DFT results

We ran rVV10 on As substituting for Se (next to 3 Zr) in ZrSn3S6Se2 [P3m1] (1 in 6) and found that its substitution energy is 2.09 eV.
When Ga substituting for Cu in CoPtPdCu [P4mm] (1 in 8) is calculated with PET-OMat-S (machine-learned potential), the substitution energy is -1.19 eV.
We ran MACE-MPA-0+D3(BJ) (machine-learned potential) on a substitutional sulfur impurity at the phosphorus site (S_P) (site 3 of 3) in tetragonal Ga6P5As [P-4m2, #115] (1 in every 20 substituted) and found that its substitution energy is -0.41 eV.
We ran AM05 on a substitutional tungsten impurity at the magnesium site (W_Mg) in tetragonal Al2MgO4 [I4_1/amd, #141] (1 in every 4 substituted) (remark: doubtful: it includes the strain energy of another functional's geometry) and found that its substitution energy is 9.50 eV.